DFT results

- (100) Ca2AsH surface (P4/nmm, #129), film 8.7 angstroms in thickness: r2SCAN+D3(BJ) surface energy 0.8 J/m²
- (100) BaTiNiAs2 surface (I-4m2, #119), film 6.0 angstroms in thickness: GGA-PBEsol surface energy 1.3 J/m²
- B2 VRu (Pm-3m), (110) surface, 16.8 Å film: SOGGA (remark: doubtful: it includes the strain energy of another functional's geometry) surface energy 2.8 J/m²
- Hf2TiN3 (P21/m), (100) surface, 16.2 Å film: r²SCAN surface energy 2.6 J/m²
- (10-10) MgCu5 surface (R32, #155), film 6.5 angstroms in thickness: MACE-MPA-0 (machine-learned potential) surface energy 1.2 J/m²
- (0001) ZrTi6Ge4 surface (R-3m, #166), film 21.1 angstroms in thickness: GGA-PBEsol surface energy 1.9 J/m²
- CoAg2Al2 (R3m), (11-20) surface, 4.2 Å film: r²SCAN surface energy 1.2 J/m²
- (110) Sc4Ru3Si surface (P4/mmm, #123), film 11.4 angstroms in thickness: GGA-PBEsol surface energy 1.9 J/m²
- Ti2Ni2GeSi (Pmc21), (010) surface, 14.0 Å film: BEEF-vdW (remark: doubtful: it includes the strain energy of another functional's geometry) surface energy 2.3 J/m²
- Pt5Al (Cmmm), (010) surface, 17.5 Å film: r²SCAN surface energy 1.8 J/m²
- (110) NbNi surface (P4/mmm, #123), film 13.4 angstroms in thickness: HSE12s (remark: doubtful: it includes the strain energy of another functional's geometry) surface energy 2.4 J/m²
- Ti3Zn2Ga (Cmmm), (100) surface, 4.0 Å film: HSE (remark: doubtful: it includes the strain energy of another functional's geometry) surface energy 1.8 J/m²
- Ti4Rh5Al (P4/mmm), (110) surface, 6.2 Å film: HSE (remark: doubtful: it includes the strain energy of another functional's geometry) surface energy 2.1 J/m²
- (101) VNi8 surface (I4/mmm, #139), film 9.4 angstroms in thickness: MACE-MPA-0 (machine-learned potential) surface energy 2.8 J/m²
- (100) ZrNb2C2 surface (Immm, #71), film 4.8 angstroms in thickness: PET-OMAD-S (machine-learned potential) surface energy 3.2 J/m²
- BaCaSi (Pnma), (100) surface, 8.4 Å film: r2SCAN+rVV10 surface energy 1.0 J/m²
- (100) MoGeSi surface (P4/nmm, #129), film 6.8 angstroms in thickness: GGA-PBEsol surface energy 2.2 J/m²
- (100) Ti4CoCu3 surface (I4mm, #107), film 4.3 angstroms in thickness: GGA-PBEsol surface energy 1.9 J/m²
- (0001) MoPt3Ni3 surface (P63/m, #176), film 4.3 angstroms in thickness: r²SCAN surface energy 1.9 J/m²
- (110) Mg5LaAg4 surface (P4/mmm, #123), film 9.3 angstroms in thickness: PET-MAD-S 1.6 (machine-learned potential) surface energy 0.9 J/m²
- (11-20) BaSr2Mg2In2 surface (R-3m, #166), film 10.4 angstroms in thickness: PET-MAD-S 1.6 (machine-learned potential) surface energy 0.6 J/m²
- (010) Zr2CoSi surface (Pmc21, #26), film 10.6 angstroms in thickness: SevenNet-l3i5 (machine-learned potential) surface energy 1.8 J/m²
- (11-20) HfNi2As2 surface (P-3m1, #164), film 5.9 angstroms in thickness: r²SCAN surface energy 1.4 J/m²
- (100) PtNi8 surface (I4/mmm, #139), film 11.2 angstroms in thickness: HSE (remark: doubtful: it includes the strain energy of another functional's geometry) surface energy 1.5 J/m²
- Ta8Au (I4/mmm), (001) surface, 6.8 Å film: PET-OMAD-S (machine-learned potential) surface energy 2.8 J/m²
- (100) Na2Tl3Br5 surface (C2/m, #12), film 12.7 angstroms in thickness: GGA-PBEsol surface energy 0.2 J/m²
- (110) Ta3NbC surface (C2/m, #12), film 12.5 angstroms in thickness: vdW-DF3-opt2 (remark: doubtful: it includes the strain energy of another functional's geometry) surface energy 3.4 J/m²
- (100) Ca2PtO4 surface (Pbam, #55), film 11.4 angstroms in thickness: vdW-DF-C09 (remark: doubtful: it includes the strain energy of another functional's geometry) surface energy 2.3 J/m²
- (001) MgSnGe2O6 surface (C2/c, #15), film 5.4 angstroms in thickness: HSE surface energy 0.5 J/m²
- (110) Sc5RhGa4 surface (P4/mmm, #123), film 9.3 angstroms in thickness: WC (remark: doubtful: it includes the strain energy of another functional's geometry) surface energy 1.5 J/m²
- (110) GeSiC surface (I41md, #109), film 4.7 angstroms in thickness: r²SCAN surface energy 1.1 J/m²
- (100) Rb2NiCl5 surface (I4mm, #107), film 7.0 angstroms in thickness: HSE surface energy 0.1 J/m²